Simulation summary

At the r2SCAN molecular dynamics level, the recoil ejection of Pd from the surface of clean Pd(110) (kick along the outward normal to the Pd atom, which has 7 Pd-Pd bonds to the surface and is outermost, 0.86 nm² cell at 0 K, one trajectory after a recoil of 5.061 eV) shows an instantaneous E_k of Pd in the surface-normal direction at 17.2 fs of 4.54 eV, an instantaneous E_k of Pd in the surface-normal direction at 36.91 fs of 3.58 eV, an instantaneous E_k of Pd in the surface-normal direction at 59.46 fs of 2.63 eV, an instantaneous E_k of Pd in the surface-normal direction at 81.36 fs of 1.92 eV, an instantaneous E_k of Pd in the surface-normal direction at 113 fs of 1.25 eV and an instantaneous E_k of Pd in the surface-normal direction at 148.98 fs of 0.81 eV.